CrMo$_{2}$TaN$_{4}$ (space group #187) was studied in PBEsol, where its electronic density of states near the Fermi level (within about 0.2 eV) equals 0.464 states/eV per atom.
Within HSE06, BaCaHfTiO6 (space group I-4) is found to have a theoretical bandgap of 4.38 eV.
Within PBE+D3(BJ), ordered In$_{0.75}$Ga$_{0.25}$Se (space group #156) (biaxially strained by -1% in the (0001) plane) is found to have a direction-averaged hole mass m$_{h}$ (harmonic mean) of 0.162 mₑ.
Within PBEsol, Ti$_{3}$NbSi$_{4}$ (space group #47) (biaxially strained by -1.2% in the (001) plane) is found to have a lattice parameter along the a axis of 3.506 Å, a unit-cell parameter b of 4.262 Å, a lattice parameter c of 7.658 Å, a ρ of 5.062 g/cc, a ⟨d$_{NN}$⟩ of 2.586 Å and a minimum first-shell distance around Si of 2.568 Å.